Calculated properties

compound & space group & functional & density of states within about 0.4 eV of the Fermi energy [states/eV per atom] & Hill shear modulus [GPa] & modulus of elasticity (Hill average) [GPa] & max. Γ phonon freq. (computed cell) [1/cm] & alloy formation enthalpy from the Pm$\bar{3}$n parent compounds Nb$_3$Au and Hf$_3$Au [meV atom⁻¹] & ν$_H$ \\
\hline
HfNb5Au2 & P-4m2 & PBEsol & 1.028 & 72.63 & 193.1 & 250.3 & -11.99 & 0.330 \\